Computed values

the second intermediate in the aqueous cleavage of the Si-Si bond of SiF3-Si(SiH3)2GeH3 (a cluster model of SiGe) by HF, 3 further explicit waters, etchant at 1 mol/L, associative path; at this point: adduct
functional: B3LYP-D4/C-PCM
distance between the central Si and the leaving Si: 2.395 angstrom
silicon–oxygen distance in the new bond: 2.075 angstrom
entering group–reaction centre–leaving group bond angle: 86 °

second intermediate in the aqueous cleavage of the Si-Si bond of Si(OH)2-Si on an edge of a ten-atom cage cut from silicon and capped with H, as on a (100) face (a cluster model of silicon) by OH⁻ with N(CH3)4⁺, 3 further explicit waters, etchant at 1 mol/L, its parts already together, associative path; at this point: with the bond broken and a new group on the center
functional: B3LYP-D4/C-PCM
distance between the central Si and the leaving Si: 4.295 angstrom

the second transition state in the aqueous oxidation of the Si-Si bond of SiH(SiH3)F-SiH3 (a cluster model of silicon) by H2O2 with NH3, 3 further explicit waters, etchant at 1 mol/L, its parts already together, multistep oxidation; at this point: Si-O forms, Si-Si breaks, O-O breaks and 2 H transfers
functional: B3LYP-D4/C-PCM
distance between the central Si and the leaving Si: 2.481 angstrom
modulus of the imaginary frequency ω_i: 427 cm⁻¹

the third transition state in the aqueous cleavage of the Si-Si bond of SiH(OSiH3)(SiH3)-SiH3 (a cluster model of silicon's native oxide) by OH⁻ with N(CH3)4⁺, 3 further explicit waters, etchant at 1 mol/L, its parts already together, associative path; at this point: H transfer
functional: B3LYP-D4/C-PCM
distance between the central Si and the leaving Si: 4.069 angstrom
modulus of the imaginary frequency ω_i: 850 cm⁻¹

first transition state in the aqueous cleavage of the Si-Si bond of SiH2-Si on an edge of a ten-atom cage cut from silicon and capped with H, as on a (100) face (a cluster model of silicon) by NH2O⁻, 3 further explicit waters, etchant at 1 mol/L, associative path; at this point: Si-O forms
functional: B3LYP-D4/C-PCM
distance between the central Si and the leaving Si: 2.338 angstrom
modulus of the imaginary frequency ω_i: 69 cm⁻¹
silicon–oxygen separation along the forming bond: 2.451 angstrom
∠(forming bond, bond to LG): 83 °

first transition state in the aqueous cleavage of the Si-Si bond of SiH2(NH2)-SiH3 (a cluster model of silicon-rich nitride) by OH⁻, 3 further explicit waters, etchant at 1 mol/L, associative path; at this point: Si-O forms and H transfer
functional: B3LYP-D4/C-PCM
distance between the central Si and the leaving Si: 2.347 angstrom
modulus of the imaginary frequency ω_i: 836 cm⁻¹
silicon–oxygen separation along the forming bond: 3.057 angstrom
∠(forming bond, bond to LG): 68 °

first transition state in the aqueous cleavage of the Si-Si bond of SiF3-Si(SiH3)(GeH3)2 (a cluster model of SiGe) by HF, 3 further explicit waters, etchant at 1 mol/L, associative path; at this point: Si-F forms and H transfer
functional: B3LYP-D4/C-PCM
distance between the central Si and the leaving Si: 2.321 angstrom
modulus of the imaginary frequency ω_i: 125 cm⁻¹
silicon–fluorine separation along the forming bond: 2.429 angstrom
∠(forming bond, bond to LG): 79 °

second transition state in the aqueous cleavage of the Si-Si bond of Si(OH)2-Si on an edge of a ten-atom cage cut from silicon and capped with H, as on a (100) face (a cluster model of silicon) by F⁻ with NH4⁺, 3 further explicit waters, etchant at 1 mol/L, its parts already together, associative path; at this point: Si-Si breaks
functional: B3LYP-D4/C-PCM
distance between the central Si and the leaving Si: 3.002 angstrom
modulus of the imaginary frequency ω_i: 48 cm⁻¹

the reactant complex of the gas-phase oxidative addition Cu(acac) + Si2H6 → Cu(SiH3)2(acac), singlet; acac: acetylacetonate
functional: ωB97X-D3(BJ)
length of the Si-Si bond cleaved in the reaction: 2.34 angstrom
Mayer bond index of the scissile Si–Si bond: 0.89
copper–silicon distance of the shorter bond formed during the reaction: 2.34 angstrom
Mayer bond order of the shorter Cu-Si bond formed in the reaction: 0.53
Cu–Si distance for the longer bond formed in the reaction: 2.90 angstrom
Mayer bond order (MBO) of the longer Cu–Si bond made in the reaction: 0.10

intermediate in the aqueous cleavage of the Si-Si bond of SiH(SiH3)2-SiH3 (a cluster model of silicon) by HF, 1 further explicit water, etchant at 1 mol/L, associative path; at this point: adduct
functional: B3LYP-D4/C-PCM
distance between the central Si and the leaving Si: 2.566 angstrom
silicon–fluorine distance in the new bond: 1.773 angstrom
entering group–reaction centre–leaving group bond angle: 173 °

solvated second intermediate (INT2) in OH⁻ cleavage of the Si-Si bond of cluster Si(OH)₃-SiH₂F (Si model) in aqueous solution, 3 further explicit waters, etchant at 1 mol/L, associative path; at this point: with the bond broken and a new group on the center
functional: B3LYP-D4/C-PCM
distance between the central Si and the leaving Si: 4.200 angstrom

the first intermediate in the aqueous cleavage of the Si-Si bond of SiF3-SiH2F (a cluster model of silicon) by F⁻, 3 further explicit waters, etchant at 1 mol/L, associative path; at this point: adduct
functional: B3LYP-D4/C-PCM
distance between the central Si and the leaving Si: 2.337 angstrom